Ir at the Ni position (IrNi) (site 1 of 2) in Ni<sub>4</sub>ZnO<sub>8</sub> [R-3m] (1 out of 8) was studied in r²SCAN+rVV10 (remark: not the ground state; doubtful: the cells may differ in a second way, such as a distortion that only some of them made, so their differences needn't come from the stated change), where its DOS near E<sub>F</sub> (about ±0.4 eV) equals 0.244 states/eV per atom and its spin polarization around the Fermi energy equals 28.36 %. Cu at the Ir position (CuIr) in Zr<sub>2</sub>IrCo<sub>3</sub> [R-3m] (1 out of 4) was studied in r2SCAN, where its DOS near E<sub>F</sub> (about ±0.4 eV) equals 0.878 states/eV per atom, its spin polarization around the Fermi energy equals -14.34 % and its maximum local spin moment equals 1.572 Bohr magnetons. Ge substituting for Si (site 1 of 2) in MoSi7C8 [I-4m2] (1 in 14) was studied in PBEsol, where its DOS near E<sub>F</sub> (about ±0.4 eV) equals 0.260 states/eV per atom, its cell spin magnetic moment equals 0.000 Bohr magnetons and its maximum local spin moment equals 0.000 Bohr magnetons. Co substituting for Ge in L12 Mn3Ge [Pm-3m] (1 in 8) was studied in rMS-RPBEl, where its DOS near E<sub>F</sub> (about ±0.4 eV) equals 0.926 states/eV per atom, its spin polarization around the Fermi energy equals -23.66 %, its cell spin magnetic moment equals 74.87 Bohr magnetons and its maximum local spin moment equals 3.099 Bohr magnetons. Within PBEsol, Sr<sub>2</sub>Au<sub>4</sub>CuSi<sub>3</sub> [P-4m2] (remark: doubtful: it relaxed to a cell whose proportions differ from the given one's by over 8%) is found to have a DOS near E<sub>F</sub> (about ±0.4 eV) of 0.351 states/eV per atom. Ti8Al2C3N3 [P3m1] was studied in r2SCAN, where its DOS near E<sub>F</sub> (about ±0.4 eV) equals 0.408 states/eV per atom. Within r2SCAN, Ti<sub>4</sub>Ir<sub>4</sub>Si<sub>3</sub>Ge [Pm] is found to have a DOS near E<sub>F</sub> (about ±0.4 eV) of 0.618 states/eV per atom and a mixing enthalpy with respect to Pnma TiIrSi and Pnma TiIrGe of -1.548 meV per atom. A neutral La vacancy (VLa) (3-fold site) in La<sub>8</sub>SiSb<sub>5</sub> [I-4] (cell size N<sub>atoms</sub> = 28) was studied in PBEsol, where its DOS near E<sub>F</sub> (about ±0.4 eV) equals 0.788 states/eV per atom. Within GFN1-xTB (tight binding), Ge at the Si position (GeSi) (site 2 of 3) in SiC [C2] (1 out of 15) (remark: doubtful: the cells may differ in a second way, such as a distortion that only some of them made, so their differences needn't come from the stated change) is found to have a DOS near E<sub>F</sub> (about ±0.4 eV) of 0.096 states/eV per atom. Within PBEsol, neutral interstitial Au (Au<sub>i</sub>) in YAu<sub>2</sub>Al<sub>3</sub> [P6/mmm] (cell size N<sub>atoms</sub> = 54) (remark: doubtful) is found to have a DOS near E<sub>F</sub> (about ±0.4 eV) of 0.280 states/eV per atom. Within r2SCAN, Mo at the W position (MoW) in D1a WNi<sub>4</sub> (with 16.7% molybdenum) is found to have a DOS near E<sub>F</sub> (about ±0.4 eV) of 0.976 states/eV per atom. Cr<sub>5</sub>Te<sub>6</sub>Se<sub>2</sub> [C2/m] was studied in PBEsol, where its DOS near E<sub>F</sub> (about ±0.4 eV) equals 0.432 states/eV per atom, its spin polarization around the Fermi energy equals 66.98 % and its maximum local spin moment equals 2.933 Bohr magnetons. Within BEEF-vdW, a neutral Al vacancy (VAl) (next to 12 Al) in NiAl<sub>7</sub> [Fm-3m] (cell size N<sub>atoms</sub> = 64) (remark: doubtful) is found to have a DOS near E<sub>F</sub> (about ±0.4 eV) of 0.459 states/eV per atom. Ag at the Ni position (AgNi) (site 3 of 5) in Ni<sub>12</sub>ZnSb<sub>3</sub> [P4/mmm] (with 4.17% silver) was studied in r2SCAN, where its DOS near E<sub>F</sub> (about ±0.4 eV) equals 0.737 states/eV per atom. Within HSE06, Sr<sub>3</sub>CaFe<sub>4</sub>O<sub>12</sub> [P4/mmm] is found to have a DOS near E<sub>F</sub> (about ±0.4 eV) of 0.086 states/eV per atom, a spin polarization around the Fermi energy of 99.34 % and a maximum local spin moment of 3.605 Bohr magnetons. A neutral Sn vacancy (VSn) in AuInSn [P6<sub>3</sub>mc] (cell size N<sub>atoms</sub> = 24) was studied in HISS, where its DOS near E<sub>F</sub> (about ±0.4 eV) equals 0.358 states/eV per atom. Within AM05, Pt substituting for Ir (next to 1 Co and 6 La) in La6Ir2CoAu [R3] (1 in 6) is found to have a DOS near E<sub>F</sub> (about ±0.4 eV) of 0.847 states/eV per atom. Within PBEsol, a neutral Ca vacancy (VCa) in Ca<sub>2</sub>Pt<sub>4</sub>CuGe<sub>3</sub> [P-4m2] (cell size N<sub>atoms</sub> = 30) is found to have a DOS near E<sub>F</sub> (about ±0.4 eV) of 0.472 states/eV per atom. Within BEEF-vdW, a neutral W vacancy (VW) (site 2 of 2) in TaNbW<sub>2</sub>Co<sub>12</sub> [P3m1] (cell size N<sub>atoms</sub> = 48) is found to have a DOS near E<sub>F</sub> (about ±0.4 eV) of 1.034 states/eV per atom, a spin polarization around the Fermi energy of -28.14 %, a cell spin magnetic moment of 21.19 Bohr magnetons and a maximum local spin moment of 1.154 Bohr magnetons. HfZrTi<sub>3</sub>N<sub>5</sub> [R3m] was studied in HSE06, where its DOS near E<sub>F</sub> (about ±0.4 eV) equals 0.309 states/eV per atom. Au at the Pd position (AuPd) in MgHfPd<sub>2</sub> [P6<sub>3</sub>/mmc] (1 out of 16) was studied in SCAN+rVV10, where its DOS near E<sub>F</sub> (about ±0.4 eV) equals 0.559 states/eV per atom. Hf at the Ti position (HfTi) in anti-rutile Ti<sub>2</sub>N (with 12.5% hafnium) was studied in PBEsol, where its DOS near E<sub>F</sub> (about ±0.4 eV) equals 0.500 states/eV per atom. Within rev-vdW-DF2, SrAg<sub>3</sub>Se<sub>3</sub> [R-3] is found to have a DOS near E<sub>F</sub> (about ±0.4 eV) of 0.664 states/eV per atom. A neutral Fe vacancy (VFe) in Sc<sub>2</sub>FePt [Fm-3m] (cell size N<sub>atoms</sub> = 32) was studied in PBEsol, where its DOS near E<sub>F</sub> (about ±0.4 eV) equals 0.586 states/eV per atom, its spin polarization around the Fermi energy equals 5.12 % and its maximum local spin moment equals 0.524 Bohr magnetons. Within vdW-DF-cx, Sr at the Y position (SrY) in CaYIn<sub>6</sub> [P4/mmm] (1 out of 4) is found to have a DOS near E<sub>F</sub> (about ±0.4 eV) of 0.486 states/eV per atom. Within r²SCAN+SOC, Ca<sub>2</sub>Ir<sub>2</sub>GaSi [P4mm] is found to have a DOS near E<sub>F</sub> (about ±0.4 eV) of 0.398 states/eV per atom. N at the S position (NS) in famatinite (Cu<sub>3</sub>SbS<sub>4</sub>) (with 25% nitrogen) was studied in GAM, where its DOS near E<sub>F</sub> (about ±0.4 eV) equals 0.532 states/eV per atom. Ta<sub>8</sub>PdIr<sub>23</sub> [P4/mmm] was studied in HSE06, where its DOS near E<sub>F</sub> (about ±0.4 eV) equals 0.245 states/eV per atom. Within PBEsol, a neutral Cu vacancy in Mg3Y3Cu2Ga [P31m] (27-atom cell) is found to have a DOS near E<sub>F</sub> (about ±0.4 eV) of 0.748 states/eV per atom. Within PBEsol, Ba<sub>3</sub>Au [Cmcm] is found to have a DOS near E<sub>F</sub> (about ±0.4 eV) of 1.246 states/eV per atom. Within r²SCAN+SOC, PdAuAgIn2 [P3m1] is found to have a DOS near E<sub>F</sub> (about ±0.4 eV) of 0.372 states/eV per atom. Within r2SCAN, neutral Al on the Ta site (AlTa) (site 1 of 3) in Ta<sub>6</sub>CrAlC<sub>4</sub> [P-6m2] (cell size N<sub>atoms</sub> = 48) is found to have a DOS near E<sub>F</sub> (about ±0.4 eV) of 0.322 states/eV per atom.